DFT results

When the reaction C4H11O3Si* + H2O → Si(nBu)(OH)3 + OH* at a full inhibitor layer of butyltrihydroxysilane (bound by Si(nBu)(OH)3 → SiC4H11O3* + ½ H2; 5.1 per nm²) on bare Ru(0001) (1.57 nm² cell) is calculated with r²SCAN+rVV10, the partial charge of the reacting H atom at the transition state from Bader analysis is 0.65 e. We ran HSE06-D3(BJ)//r²SCAN+rVV10 on the reaction [C2H5O]* + Hf(MeCp)2Me(OMe) → Me* + [C2H5O]Hf(MeCp)2(OMe) (Hf(MeCp)2Me(OMe) = methoxo(methyl)bis(methylcyclopentadienyl)hafnium) at a full inhibitor layer of ethanol (bound by EtOH + OH* → C2H5O* + H2O; 5.9 per nm²), less one molecule per cell, on amorphous HfO2 surface with an OH density of 6.7 nm⁻² (surface cell area 1.19 nm²) (remark: not checked against measurements; from a constrained structure, not a true saddle; one patch of a glass that a learned potential made) and found that its apparent activation energy relative to the separated reactants is 1.82 eV and its activation energy E_a referenced to the adsorbed state is 2.86 eV. When the reaction C2H3O2* + H2 → AcOH + H* at a full inhibitor layer of acetic acid (bound by AcOH → C2H3O2* + ½ H2; 6.8 per nm²) on bare Co(0001) (1.47 nm² cell, gas at 10 Pa) is calculated with transition-state theory on optB88-vdW//r²SCAN+rVV10 (remark: r2SCAN+rVV10 missed its lab check on layers' densities and losses), the log10 of the reverse rate constant in s⁻¹ at 250 °C is 9.4 and the lg of the reactive collision probability at the surface at 250 °C is -6.0. We ran optB88-vdW//r²SCAN+rVV10 on the reaction MoOCl3* + H2 → MoHCl3(OH)* on amorphous TiO2 with 4.1 OH per nm², carrying the product of O-H* + MoOCl4 → O-MoOCl3* + HCl (1.46 nm² cell) (remark: not checked against measurements; one patch of a glass that a learned potential made) and found that its activation energy E_a referenced to the adsorbed state is 1.79 eV, its apparent activation energy relative to the separated reactants is 1.71 eV and its reaction energy with the products still adsorbed, referenced to the separated reactants is 0.67 eV. We ran transition-state theory on optB88-vdW//r²SCAN+rVV10 on the reaction MoCl5 → MoCl4* + Cl* at a full inhibitor layer of octylphosphonic acid (bound by OctPO3H2 → PC8H18O3* + ½ H2; 5.9 per nm²), less one molecule per cell, on Mo(110) (clean surface) (1.54 nm² slab cell, gas phase at 10 Pa) (remark: not checked against measurements; a product has no bond to the surface, and might desorb; each molecule is taken to wait as the bound ion; from a constrained structure, not a true saddle; the adsorbed precursor is ionized, so this holds only at about one per cell; the reference layer relaxed to a lower form; the top may be a constrained point on the way into the layer; with estimated vibrations) and found that its log10(r_net / s⁻¹) per site at 250 °C, competing reactions neglected is -12.2, its log10(r_net / s⁻¹) per site at 400 °C, competing reactions neglected is -8.2 and its log10(r_net / s⁻¹) per site at 550 °C, competing reactions neglected is -6.8. When the reaction C2H5S2* → C2H4S + S* + H* at a full inhibitor layer of 1,2-ethanedithiol (bound by ethanedithiol → C2H5S2* + ½ H2; 3.4 per nm²) on TiN(100) (clean surface) (surface cell area 1.78 nm²) is calculated with RPBE//r²SCAN+rVV10 (remark: r2SCAN+rVV10 missed its lab check on layers' densities and losses), the activation energy (E_act) is 2.48 eV, the E_rxn, adsorbed final state is 1.66 eV, the reaction energy to the separated products is 1.34 eV and the gaseous product desorption energy is -0.32 eV. We ran optB88-vdW//r²SCAN+rVV10 on the reaction Ru(acac)2(CO)2 → Ru(acac)2(CO)* + CO (Ru(acac)2(CO)2 = bis(acetylacetonato)dicarbonylruthenium) on hydroxylated m-ZrO2(-111), bridging OH coverage 4.5 nm⁻² (surface cell area 1.33 nm²) (remark: r2SCAN+rVV10 missed its lab check on barriers; crowded by its periodic images; includes a rearrangement of the surface; the adsorbed molecule has a nearly broken bond) and found that its activation energy E_a referenced to the adsorbed state is 2.65 eV. When the reaction C4H12NSi* → CH3* + C3H9NSi* at a full inhibitor layer of bis(dimethylamino)dimethylsilane (bound by SiMe2(NMe2)2 → SiC4H12N* + C2H6N*; 1.3 per nm²) on W(110) (clean surface) (surface cell area 1.48 nm²) is calculated with r²SCAN+rVV10 (remark: this method missed its lab check on layers' densities and losses; the products may lie far above their lowest places), the E_rxn, adsorbed final state is 0.48 eV. When the reaction [C3H7O]* + HfCp(NMe2)3 → NMe2* + [C3H7O]Hf(C5H5)(NMe2)2 (HfCp(NMe2)3 = (cyclopentadienyl)tris(dimethylamido)hafnium) at a full inhibitor layer of isopropanol (bound by iPrOH → C3H7O* + ½ H2; 3.4 per nm²) on Cu(111) (clean surface) (surface cell area 1.48 nm²) is calculated with r²SCAN+rVV10 (remark: not checked against measurements; an unconfirmed saddle), the apparent activation energy relative to the separated reactants is 1.18 eV and the activation energy E_a referenced to the adsorbed state is 1.85 eV. When the reaction Ru(EtCp)2 → RuC14H17* + H* (Ru(EtCp)2 = bis(ethylcyclopentadienyl)ruthenium) at a full inhibitor layer of aniline (bound by aniline → C6H6N* + H*; 1.4 per nm²), less one molecule per cell, on dried a-SiO2 with strained, exposed Si sites and 1.4 free OH/nm² (1.45 nm² slab cell, gas phase at 10 Pa) is calculated with transition-state theory on rev-vdW-DF2//r²SCAN+rVV10 (remark: not checked against measurements; an unconfirmed saddle; crowded by its periodic images; one patch of a glass that a learned potential made; the slab has a lower form; with estimated vibrations), the Arrhenius activation energy for reaction from the adsorbed state (250 °C) is 0.67 eV and the log10 of the first-order rate constant for reaction of the adsorbed species, in s⁻¹, at 250 °C is 4.6. We ran transition-state theory on rev-vdW-DF2//r²SCAN+rVV10 on H2O adsorbed on a full inhibitor layer of aniline (bound by aniline → C6H6N* + H*; 4.5 per nm²) on clean C54-TiSi2(001) surface (1.57 nm² slab cell, gas phase at 10 Pa) (remark: r2SCAN+rVV10 missed its lab check on layers' densities and losses; the slab has a lower form) and found that its log10 of the equilibrium fractional coverage of the molecular (non-dissociated) precursor state at 250 °C, ignoring its reactions is -5.5. When the reaction [C5H15NSi]* + HfCl4 → [C5H15NSi]·HfCl4 at a full inhibitor layer of (dimethylamino)trimethylsilane (bound by SiMe3(NMe2) → SiMe3(NMe2)*; 0.9 per nm²) on a-Al2O3 with 7.2 F/nm² (1.11 nm² slab cell, gas phase at 10 Pa) is calculated with transition-state theory on r²SCAN+rVV10 (remark: not checked against measurements; one patch of a glass that a learned potential made; the slab has a lower form; with estimated vibrations), the log10 of the frequency factor for reaction of the adsorbed molecule in s⁻¹ at 250 °C is 13.1 and the log10 of the first-order rate constant for reaction of the adsorbed species, in s⁻¹, at 250 °C is -12.2.